Calculated properties

the aqueous cleavage of the Si-Cl bond of SiCl2(OH)-Cl by F⁻, 3 further explicit waters, etchant at 1 mol/L, associative path | ωB97M-V/SMD//B3LYP-D4 (remark: this method missed its lab check) | electronic energy of the reactant complex relative to the isolated reactants -53.2 kJ/mol | electronic energy of the first transition state (Si-F bond formation) relative to the separated reactants -36.1 kJ/mol | adduct-intermediate electronic energy measured from the reactants at infinite separation -105.0 kJ/mol | relative electronic energy of TS2 (Si-Cl scission, separated reactants as zero) -103.7 kJ/mol | electronic energy of the post-reactive complex measured from the reactants at infinite separation -141.8 kJ/mol
Si-Ge bond breaking by OH⁻(aq) in SiGe modeled as a SiH3-GeH3 cluster, 3 further explicit waters, etchant at 1 mol/L, associative path | ωB97M-V/SMD//B3LYP-D4 (remark: this method missed its lab check) | electronic energy of the reactant complex relative to the isolated reactants -18.5 kJ/mol | electronic energy of the first transition state (Si-O bond formation) relative to the separated reactants -12.8 kJ/mol | ΔE_elec of the first intermediate (adduct) vs. separated reactants -37.8 kJ/mol | E_elec rel. to isolated reactants (2nd intermediate, bond broken, new group on centre) -57.8 kJ/mol | electronic energy of the hydrogen-transfer transition state (TS3) referenced to the infinitely separated reactants -29.0 kJ/mol | electronic energy of the post-reactive complex measured from the reactants at infinite separation -112.0 kJ/mol
the aqueous oxidation of the Si-H bond of SiH3-H by peracetic acid, 3 further explicit waters, etchant at 1 mol/L, one-step oxidation | ωB97M-V/SMD//B3LYP-D4 (remark: this method missed its lab check) | electronic energy of the reactant complex relative to the isolated reactants -16.2 kJ/mol | electronic energy of the transition state relative to the separated reactants (Si-O forms, H-O forms, Si-H breaks, O-O breaks and H transfer) 91.9 kJ/mol | electronic energy of the post-reactive complex measured from the reactants at infinite separation -451.5 kJ/mol
aqueous cleavage of the Si-Si bond of Si(SiH3)(CH3)(OH)-SiH3 (a cluster model of silicon with carbon) by OH⁻, 3 further explicit waters, etchant at 1 mol/L, associative path | ωB97M-V/SMD//B3LYP-D4 (remark: this method missed its lab check) | electronic energy of the reactant complex relative to the isolated reactants -72.3 kJ/mol | TS1 electronic energy relative to infinitely separated reactants (Si-O bond forming, H transferring) -15.8 kJ/mol | ΔE_elec of the first intermediate (adduct) vs. separated reactants -42.7 kJ/mol | relative electronic energy of TS2 (Si–Si scission, separated reactants = 0) -16.4 kJ/mol | E_elec rel. to isolated reactants (2nd intermediate, bond broken, new group on centre) -79.4 kJ/mol | electronic energy of the hydrogen-transfer transition state (TS3) referenced to the infinitely separated reactants -61.0 kJ/mol
rupture of the Si–N linkage of the Si(OH)2-NH moiety in a ring-shaped silicon nitride model cluster, Si(OH)2NH(SiH2NH)3, by HF in water, 3 further explicit waters, etchant at 1 mol/L, associative path | ωB97M-V/SMD//B3LYP-D4 (remark: this method missed its lab check) | electronic energy of the reactant complex relative to the isolated reactants -36.4 kJ/mol | electronic energy of the first transition state (Si-F bond formation) relative to the separated reactants -15.2 kJ/mol | ΔE_elec of the first intermediate (adduct) vs. separated reactants -72.5 kJ/mol | Eel(INT2, adduct) − Eel(separated reactants) -75.3 kJ/mol | relative electronic energy of TS2 (Si-N scission, separated reactants as zero) -56.0 kJ/mol | electronic energy of the post-reactive complex measured from the reactants at infinite separation -89.5 kJ/mol
the aqueous cleavage of the Si-O bond of Si(OSiH3)3-OH (a cluster model of SiO2) by H2F3⁻, 3 further explicit waters, etchant at 1 mol/L, associative path | ωB97M-V/SMD//B3LYP-D4 (remark: this method missed its lab check) | electronic energy of the reactant complex relative to the isolated reactants -38.8 kJ/mol | TS1 electronic energy relative to infinitely separated reactants (Si-F bond forming, H transferring) -18.6 kJ/mol | adduct-intermediate electronic energy measured from the reactants at infinite separation -61.3 kJ/mol | relative electronic energy of TS2 (Si-O scission, separated reactants as zero) -46.3 kJ/mol | electronic energy of the post-reactive complex measured from the reactants at infinite separation -88.8 kJ/mol
reaction of NH3 with Ga(OH)2(H2O)–NHGa(OH)2(H2O) (model compound for GaN) that cleaves the Ga–N linkage in aqueous solution, 3 further explicit waters, etchant at 1 mol/L, a path on which the metal first binds the new group | ωB97M-V/SMD//B3LYP-D4 (remark: this method missed its lab check; includes the metal's uptake of water; the metal may hold too few waters; forms with a further bridge, which can be much lower, were left out) | electronic energy of the reactant complex relative to the isolated reactants -102.0 kJ/mol | electronic energy of the first transition state (Ga-N bond formation) relative to the separated reactants -57.5 kJ/mol | electronic energy change from separated reactants to the intermediate in which the metal has gained a ligand other than water and the bond is still intact -97.1 kJ/mol | relative electronic energy of TS2 (Ga-N scission, separated reactants as zero) -42.3 kJ/mol | electronic energy of the post-reactive complex measured from the reactants at infinite separation -106.8 kJ/mol
the aqueous cleavage of the Si-H bond of Si-H on the dimer of a nine-atom cage cut from Si(100) and capped with H (a cluster model of silicon) by HF, 3 further explicit waters, etchant at 1 mol/L, direct path with no adduct | ωB97M-V/SMD//B3LYP-D4 (remark: this method missed its lab check) | electronic energy of the reactant complex relative to the isolated reactants -20.9 kJ/mol | electronic energy of the transition state relative to the separated reactants (Si-F forms, Si-H breaks and 3 H transfers) 83.1 kJ/mol | electronic energy of the post-reactive complex measured from the reactants at infinite separation -46.0 kJ/mol
the aqueous cleavage of the Si-Si bond of Si(SiH3)2(OH)-SiH3 (a cluster model of silicon) by water (helped by ethylenediamine), 3 further explicit waters, etchant at 1 mol/L, associative path | ωB97M-V/SMD//B3LYP-D4 (remark: this method missed its lab check) | electronic energy of the reactant complex relative to the isolated reactants -58.4 kJ/mol | TS1 electronic energy relative to infinitely separated reactants (Si-O bond forming, H transferring) -15.1 kJ/mol | ΔE_elec of the first intermediate (adduct) vs. separated reactants -38.0 kJ/mol | electronic energy of the second transition state relative to the separated reactants (Si-Si breaks and H transfer) -14.7 kJ/mol | E_elec rel. to isolated reactants (2nd intermediate, bond broken, new group on centre) -40.6 kJ/mol | electronic energy of the hydrogen-transfer transition state (TS3) referenced to the infinitely separated reactants -19.3 kJ/mol
H3PO4-mediated hydrolysis of the Si–F bond on halogen-etched silicon in aqueous media (cluster model: Si(SiH3)3–F), 3 further explicit waters, etchant at 1 mol/L, direct path with no adduct | ωB97M-V/SMD//B3LYP-D4 (remark: this method missed its lab check) | electronic energy of the reactant complex relative to the isolated reactants -40.7 kJ/mol | electronic energy of the transition state relative to the separated reactants (Si-O forms, Si-F breaks and 4 H transfers) 17.2 kJ/mol | electronic energy of the post-reactive complex measured from the reactants at infinite separation -16.6 kJ/mol
aqueous cleavage of the Si-F bond of Si(OSiH3)3-F (a cluster model of fluorinated SiO2) by water (helped by NH4⁺), 3 further explicit waters, etchant at 1 mol/L, associative path | ωB97M-V/SMD//B3LYP-D4 (remark: this method missed its lab check) | electronic energy of the reactant complex relative to the isolated reactants -31.1 kJ/mol | electronic energy of the first transition state (Si-O bond formation) relative to the separated reactants -17.4 kJ/mol | ΔE_elec of the first intermediate (adduct) vs. separated reactants -28.7 kJ/mol | TS2 electronic energy (H transfer, vs. free reactants) -13.4 kJ/mol | Eel(INT2, adduct) − Eel(separated reactants) -17.3 kJ/mol | relative electronic energy of TS3 (Si-F scission, separated reactants set to zero) 6.1 kJ/mol
Ge–H bond cleavage by F⁻ in the germanium cluster model GeH(GeH3)2–H in aqueous solution, 4 further explicit waters, etchant at 1 mol/L, direct path with no adduct | ωB97M-V/SMD//B3LYP-D4 (remark: this method missed its lab check) | electronic energy of the reactant complex relative to the isolated reactants -26.8 kJ/mol | electronic energy of the transition state relative to the separated reactants (Ge-F forms, Ge-H breaks and H transfer) 121.7 kJ/mol | electronic energy of the post-reactive complex measured from the reactants at infinite separation 13.4 kJ/mol
H3PO4-assisted hydrolysis of the Si–N bond of SiF-NH at a corner of the Si4(NH)6 cage (silicon nitride cluster model, other corners H-terminated) in aqueous solution, 3 further explicit waters, etchant at 1 mol/L, associative path | ωB97M-V/SMD//B3LYP-D4 (remark: this method missed its lab check) | electronic energy of the reactant complex relative to the isolated reactants -46.0 kJ/mol | electronic energy of the first transition state (Si-O bond formation) relative to the separated reactants -36.1 kJ/mol | ΔE_elec of the first intermediate (adduct) vs. separated reactants -71.8 kJ/mol | TS2 electronic energy (H transfer, vs. free reactants) -69.1 kJ/mol | Eel(INT2, adduct) − Eel(separated reactants) -91.4 kJ/mol | electronic energy of the hydrogen-transfer transition state (TS3) referenced to the infinitely separated reactants -91.9 kJ/mol
hydrolytic cleavage of the silicon–carbon bond of the low-k organosilicate model compound SiF3-CH3 by H3O⁺ in aqueous acid, no further explicit waters, etchant at 1 mol/L, direct path with no adduct | ωB97M-V/SMD//B3LYP-D4 (remark: this method missed its lab check; with so few waters the separated reactants lie too high, so the etchant seems too reactive) | electronic energy of the reactant complex relative to the isolated reactants -8.3 kJ/mol | electronic energy of the transition state relative to the separated reactants (Si-O forms, Si-C breaks and H transfer) 160.7 kJ/mol | electronic energy of the post-reactive complex measured from the reactants at infinite separation 13.4 kJ/mol
rupture of the Si–N linkage of the Si(NH2)2-NH moiety in a ring-shaped silicon nitride model cluster, Si(NH2)2NH(SiH2NH)3, by HF in water, 3 further explicit waters, etchant at 1 mol/L, associative path | ωB97M-V/SMD//B3LYP-D4 (remark: this method missed its lab check) | electronic energy of the reactant complex relative to the isolated reactants -62.2 kJ/mol | electronic energy of the first transition state (Si-F bond formation) relative to the separated reactants -47.7 kJ/mol | ΔE_elec of the first intermediate (adduct) vs. separated reactants -122.6 kJ/mol | electronic energy of TS2 (2 H transfers) relative to the separated reactants -53.3 kJ/mol | Eel(INT2, adduct) − Eel(separated reactants) -60.2 kJ/mol | electronic energy of the hydrogen-transfer transition state (TS3) referenced to the infinitely separated reactants -49.9 kJ/mol
aqueous scission of the silicon–nitrogen bond in Si(NH2)3-NHSi(CH3)3 (a molecular model for SiCN) by HF in the presence of H3O⁺, 3 further explicit waters, etchant at 1 mol/L, its parts already together, associative path | ωB97M-V/SMD//B3LYP-D4 (remark: this method missed its lab check) | electronic energy of the reactant complex relative to the isolated reactants -121.5 kJ/mol | electronic energy of the first transition state (Si-F bond formation) relative to the separated reactants -110.8 kJ/mol | ΔE_elec of the first intermediate (adduct) vs. separated reactants -207.3 kJ/mol | electronic energy of TS2 (Si–O bond formation) relative to separated reactants -155.9 kJ/mol | Eel(INT2, adduct) − Eel(separated reactants) -180.1 kJ/mol | ΔEel for separated reactants → TS3 (2 H transferred) -160.3 kJ/mol
F⁻-induced Si–N bond scission in Si(NH2)2(OH)-NHSiH3 (a cluster representing silicon nitride) in water, 3 further explicit waters, etchant at 1 mol/L, associative path | ωB97M-V/SMD//B3LYP-D4 (remark: this method missed its lab check) | electronic energy of the reactant complex relative to the isolated reactants -50.9 kJ/mol | electronic energy of the first transition state (Si-F bond formation) relative to the separated reactants -22.5 kJ/mol | ΔE_elec of the first intermediate (adduct) vs. separated reactants -50.8 kJ/mol | TS2 electronic energy (H transfer, vs. free reactants) -6.4 kJ/mol | Eel(INT2, adduct) − Eel(separated reactants) -18.4 kJ/mol | electronic energy at the third saddle point (breaking Si···N bond, transfer of H) with the separated reactants taken as zero -7.6 kJ/mol
Ga–N bond rupture by aqueous OH⁻ attack on the [Ga(OH)3–NH2]⁻ cluster used to model GaN in alkali, 3 further explicit waters, etchant at 1 mol/L, hydrolysis | ωB97M-V/SMD//B3LYP-D4 (remark: this method missed its lab check; continuum solvation is poor at so high a charge; includes the metal's uptake of water; the metal may hold too few waters) | electronic energy of the reactant complex relative to the isolated reactants -71.6 kJ/mol | transition-state electronic energy for Ga–N bond cleavage relative to separated reactants -60.1 kJ/mol | electronic energy of the post-reactive complex measured from the reactants at infinite separation -77.6 kJ/mol
aqueous cleavage of the Si-Si bond of SiH-Si under the dimer of a nine-atom cage cut from Si(100) and capped with H (a cluster model of silicon) by water, 3 further explicit waters, in pure water, direct path with no adduct | ωB97M-V/SMD//B3LYP-D4 (remark: this method missed its lab check) | electronic energy of the reactant complex relative to the isolated reactants -20.6 kJ/mol | electronic energy of the first transition state relative to the separated reactants (Si-O forms, Si-Si breaks and 2 H transfers) 83.8 kJ/mol | intermediate's electronic energy (after bond scission and attachment of a new group to the center) referenced to the reactants at infinite separation 65.8 kJ/mol | electronic energy of TS2 (2 H transfers) relative to the separated reactants 81.6 kJ/mol | electronic energy of the post-reactive complex measured from the reactants at infinite separation -74.7 kJ/mol
H3PO4-assisted SiF3-NHSiH3 + H2O reaction (aqueous Si–N cleavage, silicon nitride cluster model), 3 further explicit waters, etchant at 1 mol/L, associative path | ωB97M-V/SMD//B3LYP-D4 (remark: this method missed its lab check) | electronic energy of the reactant complex relative to the isolated reactants -33.9 kJ/mol | ΔE_elec of the first intermediate (adduct) vs. separated reactants -62.0 kJ/mol | electronic energy of TS2 (2 H transfers) relative to the separated reactants -24.6 kJ/mol | Eel(INT2, adduct) − Eel(separated reactants) -82.9 kJ/mol | relative electronic energy of TS3 (Si–O bond forming, separated reactants = 0) -71.1 kJ/mol | electronic energy of the adduct (third intermediate) referenced to the infinitely separated reactants -112.5 kJ/mol
F⁻-mediated Si–Si scission of SiH2(OH)-Si(SiH3)2GeH3 (a cluster representing SiGe) in aqueous medium, 3 further explicit waters, etchant at 1 mol/L, associative path | ωB97M-V/SMD//B3LYP-D4 (remark: this method missed its lab check) | electronic energy of the reactant complex relative to the isolated reactants -47.0 kJ/mol | electronic energy of the first transition state (Si-F bond formation) relative to the separated reactants -38.2 kJ/mol | ΔE_elec of the first intermediate (adduct) vs. separated reactants -50.9 kJ/mol | E_elec rel. to isolated reactants (2nd intermediate, bond broken, new group on centre) -65.7 kJ/mol | electronic energy of the hydrogen-transfer transition state (TS3) referenced to the infinitely separated reactants -34.3 kJ/mol | electronic energy of the post-reactive complex measured from the reactants at infinite separation -117.2 kJ/mol
aqueous cleavage of the In-O bond of In(OH)2(H2O)-OSn(OH)3 (a cluster model of an oxide of In, Ga, Zn or Sn, such as IGZO or ITO) by acid hydrolysis with H3O⁺, 3 further explicit waters, etchant at 1 mol/L, hydrolysis | ωB97M-V/SMD//B3LYP-D4 (remark: this method missed its lab check; includes the metal's uptake of water; the metal may hold too few waters; forms with a further bridge, which can be much lower, were left out) | electronic energy of the reactant complex relative to the isolated reactants -201.2 kJ/mol | transition-state electronic energy for In–O bond cleavage relative to separated reactants -162.8 kJ/mol | electronic energy of the post-reactive complex measured from the reactants at infinite separation -166.1 kJ/mol
Si-Ge bond breaking by OH⁻(aq) in SiGe modeled as a Si(GeH3)3-GeH3 cluster, 3 further explicit waters, etchant at 1 mol/L, associative path | ωB97M-V/SMD//B3LYP-D4 (remark: this method missed its lab check) | electronic energy of the reactant complex relative to the isolated reactants -27.8 kJ/mol | electronic energy of the first transition state (Si-O bond formation) relative to the separated reactants -14.3 kJ/mol | ΔE_elec of the first intermediate (adduct) vs. separated reactants -32.2 kJ/mol | E_elec rel. to isolated reactants (2nd intermediate, bond broken, new group on centre) -31.9 kJ/mol | electronic energy of the hydrogen-transfer transition state (TS3) referenced to the infinitely separated reactants -11.0 kJ/mol | electronic energy of the post-reactive complex measured from the reactants at infinite separation -93.6 kJ/mol
the aqueous cleavage of the Al-N bond of Al(OH)2(H2O)-NHAl(OH)2(H2O) (a cluster model of AlN) by HF, 3 further explicit waters, etchant at 1 mol/L, a path on which the metal first binds the new group | ωB97M-V/SMD//B3LYP-D4 (remark: this method missed its lab check; includes the metal's uptake of water; the metal may hold too few waters; forms with a further bridge, which can be much lower, were left out) | electronic energy of the reactant complex relative to the isolated reactants -91.2 kJ/mol | TS1 electronic energy relative to infinitely separated reactants (Al-F bond forming, H transferring) -56.7 kJ/mol | electronic energy change from separated reactants to the intermediate in which the metal has gained a ligand other than water and the bond is still intact -115.0 kJ/mol | relative electronic energy of TS2 (Al-N scission, separated reactants as zero) -66.9 kJ/mol | electronic energy of the post-reactive complex measured from the reactants at infinite separation -150.9 kJ/mol